Formula, Symmetry, Theory, Result
Se4Y2Zn, #166, HSE, calculated minimum vertical gap between the valence and conduction bands 2.06 eV; calculated Eg^SOC 1.88 eV
Al3GaLi4Se4Te4, #1, HSE06+D3, calculated minimum vertical gap between the valence and conduction bands 3.20 eV; calculated Eg^SOC 2.81 eV; ρ 4.20 g/cm^3; energy relative to competing phases 24 meV/atom